Simulation summary

[hybrid DFT (HSE06)] Al₅Co₆Nb(010) surface (Cmmm), 6.1 Å film: electronic density of states near the Fermi level (within about 0.2 eV) = 0.261 states/eV per atom, degree of spin polarisation around E_F = -4.62 %
[DFT (r2SCAN)] AgAu₅Si (P4/mmm), neutral Si vacancy (V_Si), 28-atom cell: electronic density of states near the Fermi level (within about 0.4 eV) = 0.275 states/eV per atom
[DFT (PBEsol)] CoRh₂Ru (P4/mmm): average volume per atom = 12.8 Å³/atom
[MACE-MPA-0 (machine-learned potential)] ordered Cs₀.₅Rb₁.₅AgP₀.₅As₀.₅ (Pm): bulk modulus K = 19 GPa
[DFT (r2SCAN)] Sc₇Y₃(100) surface (C2/m), 8.3 Å film: WF = 3.11 eV
[r²SCAN+rVV10] epsilon-Al₈Fe₅: electronic density of states near the Fermi level (within about 0.4 eV) = 0.354 states/eV per atom, degree of spin polarisation around E_F = -32.87 %, largest atomic spin magnetic moment = 2.190 μ_B
[DFT (r2SCAN)] ordered Hg₀.₅Zn₀.₅SnSb₂ (I4̄), Al atom occupying a Sn lattice site (Al_Sn) (site 2 of 2), 1 in 8: substitutional energy = -0.22 eV
[r²SCAN+SOC] AuIn2 (Fm-3m), Sr substituting for In, 1 in 16: substitutional energy = -0.46 eV
[DFT (PBEsol)] Zr₅BN₄ (I4/m): electronic density of states near the Fermi level (within about 0.4 eV) = 0.282 states/eV per atom
[DFT (r2SCAN)] Sn₆Fe₄Mg(001) surface (I4̄2m), 9.5 Å film: WF = 4.52 eV
[r²SCAN+D3(BJ)] W2SSe3 (Pmm2), neutral W vacancy (site 3 of 4), 24-atom cell (remark: doubtful: the moment doesn't fit the electron count, so bands are partly filled on this k-mesh): net spin magnetization integrated over the cell = 1.749 μ_B, largest atomic spin magnetic moment = 0.233 μ_B
[DFT (PBEsol)] AlCu₂Co₂ (I4/mmm): E_form = -0.08 eV/atom